Simulation summary

1. CF3C(O)2CHC(O)CFO/Cu(111): rev-vdW-DF2 nearest-neighbour O_ads–Cu_surf distance 1.99 Å, length of the longest O-C bond within the adsorbed species 1.42 Å, length of the longest C-F bond within the adsorbed species 1.36 Å, largest C-C bond length inside the adsorbate 1.56 Å